A sheet of ZrSnSe4 [P2/m] (1 layer) was studied in DFT (LDA), where its formation enthalpy equals -0.77 eV/atom. trigonal tantalum tungsten nitride TaWN2 [P3m1, No. 156] was studied in DFT-PBEsol (remark: doubtful: it includes the strain energy of another functional's geometry), where its formation enthalpy equals -0.70 eV/atom.